Calculated properties

[TASK] BaAlGaSe4 [Ama2]: hole mass (harmonic mean over directions) = 0.828 m_e
[DFT-PBEsol] MnGa₂S₃Te [P1], neutral Ga(Te) center, 35 atoms/cell: net spin moment of the cell = 24 μB, largest spin moment on one atom = 4.097 μB
[DFT-r2SCAN] TaWMo₂N₄ [P3̄m1], neutral Hᵢ center, 32 atoms/cell: density of states within about 0.4 eV of the Fermi level = 0.337 states/eV per atom
[BLYP] CaNi₂F₆ [C2/m]: net magnetic moment = 0.44 μB/atom
[DFT-r2SCAN] MnCoZn₂ [P4mm], Li(Zn) center (next to 4 Co and 8 Zn), 1 out of 16: density of states within about 0.4 eV of the Fermi level = 0.504 states/eV per atom, spin polarisation near the Fermi level = -27.67 %, net spin moment of the cell = 9.54 μB, largest spin moment on one atom = 3.838 μB
[vdW-DF3-opt2] Pd₂Si(3 1 1) slab [Fm3̄m], thickness t = 11.9 Å: work function = 4.83 eV; vs measured: Pd2Si (P-62m): work function = 5.1 eV
[DFT-r2SCAN] BaHg2Ga3 [P6/mmm]: volume = 24.2 Å³/atom
[DFT-PBEsol] Zr₃MoC₂N₂ [Cm]: density of states within about 0.2 eV of the Fermi level = 0.399 states/eV per atom, shear modulus (Hill average) = 159.4 GPa, Young's modulus (Hill average) = 397.7 GPa, Poisson's ratio (Hill average) = 0.247, longitudinal speed of sound in a polycrystal = 7.958 km/s, transverse speed of sound in a polycrystal = 4.609 km/s
[DFT (LDA)] Sc4Sb2PS [Cmmm] (remark: doubtful: it includes the strain energy of another functional's geometry): formation energy = -1.30 eV/atom
[optPBE-vdW] Ca₂Ir₃PdGe₄ [P4̄m2], neutral Pd(Ca) center, 30-atom simulation cell, with respect to the elemental phases (remark: doubtful: it includes the strain energy of another functional's geometry): formation energy = 2.13 eV
[DFT (LDA)] MgTiZn₂(1 1 0) slab [Fm3̄m], thickness t = 11.1 Å: density of states within about 0.2 eV of the Fermi level = 0.697 states/eV per atom
[rVV10] ScOCl [Pmmn], atomically thin sheet, 1L (remark: doubtful: two programs disagree under rVV10): hole mass (harmonic mean over directions) = 1.910 m_e